DFT results

At the HSEsol level, the (100) surface of Cs2SnCl2At2 (space group I4/mmm) (13.9 Å film) shows an electron affinity (EA) of 2.8 eV.
According to SCAN+rVV10, the (101) surface of BaSr2Sc2O6 (space group I4/mmm) (8.0 Å film) has an electron affinity (EA) of 1.5 eV.